Task: estimate the LAK result for BaCuPSe4 [No. 82].
Answer: hole mass (harmonic mean over directions) 0.872 m_e

Q: What does rVV10 give for C14H8N2 [P21] (remark: doubtful: two programs disagree under rVV10)?
A: The hole mass (harmonic mean over directions) is 2.806 m_e.

Q: What does r2SCAN give for MgZn6Se5Te2 [No. 160] (+1.6% isotropic strain within the (0001) plane)?
A: The hole mass (harmonic mean over directions) is 0.400 m_e, the energy relative to the unstrained cell is 4.135 meV/atom and the mean in-plane stress, positive in tension is 1.718 GPa.

Q: What does MS-PBEl give for h-tungsten trioxide [No. 191] (+2% biaxial (11-20) strain at constant perpendicular cell length) (remark: doubtful)?
A: The hole mass (harmonic mean over directions) is 1.927 m_e.

Task: estimate the GLLB-SC result for Ga6PAs5 [No. 5] (uniaxial [100] strain of +1%).
Answer: hole mass (harmonic mean over directions) 0.130 m_e

Task: estimate the AK13 result for Cs2Ba2STe2 [No. 12] (in the unit cell of Cs2Pb2STe2) (remark: doubtful).
Answer: hole mass (harmonic mean over directions) 2.751 m_e

Task: estimate the HSE06 result for C6H18Cr2N12 [No. 148] (uniaxial [1-100] strain of +0.8%) (remark: doubtful).
Answer: hole mass (harmonic mean over directions) 6.312 m_e

Task: estimate the PBEsol result for Sr2AuSbO6 [C2/m] (remark: doubtful: two programs disagree under PBEsol).
Answer: hole mass (harmonic mean over directions) 3.330 m_e

Task: estimate the HISS result for 2H-strontium nickelate (uniaxial [1-100] strain of +1.5%) (remark: doubtful).
Answer: hole mass (harmonic mean over directions) 1.925 m_e

Task: estimate the r2SCAN-L result for MgGeTeO6 [No. 149] (remark: doubtful).
Answer: hole mass (harmonic mean over directions) 3.117 m_e

Task: estimate the r2SCAN result for ScIn3S6 [No. 148].
Answer: hole mass (harmonic mean over directions) 0.957 m_e and energy relative to the R3 order -8.873 meV/atom

Task: estimate the PBEsol result for Hg2TlAlCl4 [No. 8].
Answer: hole mass (harmonic mean over directions) 0.209 m_e, shear modulus (Hill average) 3.17 GPa, Young's modulus (Hill average) 8.54 GPa, Poisson's ratio (Hill average) 0.347, longitudinal speed of sound in a polycrystal 1.611 km/s and transverse speed of sound in a polycrystal 0.779 km/s

As measured, unstrained SnSe (orthorhombic, Pnma) has a hole mass of 0.15 m_e (density-of-states).
Q: What does GLLB-SC give for alpha-tin selenide [No. 62] (+2.25% [010]/[001] shear strain)?
A: The hole mass (harmonic mean over directions) is 0.347 m_e.

Q: What does r2SCAN+D3(BJ) give for C4H16Cl6N2Pt [No. 71] (uniaxial [100] strain of -2.4%) (remark: doubtful)?
A: The hole mass (harmonic mean over directions) is 4.832 m_e.

Task: estimate the BEEF-vdW result for ordered Mg0.2Cd0.4Zn0.4O [No. 8].
Answer: hole mass (harmonic mean over directions) 0.424 m_e

Task: estimate the LDA result for C17H22O5S [No. 1] (remark: doubtful).
Answer: hole mass (harmonic mean over directions) 6.679 m_e

Task: estimate the rVV10 result for C2H9N11O8 [No. 15] (P = 2 GPa) (remark: doubtful: two programs disagree under rVV10).
Answer: hole mass (harmonic mean over directions) 4.107 m_e

Q: What does SOGGA give for InGeS3 [C2/m] (at 1.5 GPa) (remark: doubtful)?
A: The hole mass (harmonic mean over directions) is 0.686 m_e.

Q: What does PBEsol give for ordered Zn0.4Cd0.6Se0.2Te0.8 [No. 8]?
A: The hole mass (harmonic mean over directions) is 0.159 m_e.

Task: estimate the HSE06+D3(BJ) result for C12H12F4CuN2 [P-1] (remark: doubtful).
Answer: hole mass (harmonic mean over directions) 1.449 m_e

Q: What does LDA give for 2H-tungsten ditelluride [No. 194] (P = 3 GPa)?
A: The hole mass (harmonic mean over directions) is 1.235 m_e and the median energy of the optical transitions is 3.305 eV.

Q: What does vdW-DF-C09 give for Sn3AsO4F3 [No. 146]?
A: The hole mass (harmonic mean over directions) is 2.215 m_e.

Q: What does PBEsol give for vacancy-ordered double perovskite Rb2SeBr6 [Fm-3m] (at 8 GPa) (remark: doubtful)?
A: The hole mass (harmonic mean over directions) is 0.677 m_e.

Task: estimate the mBJ result for MgBe2Zn2S5 [No. 160].
Answer: hole mass (harmonic mean over directions) 0.705 m_e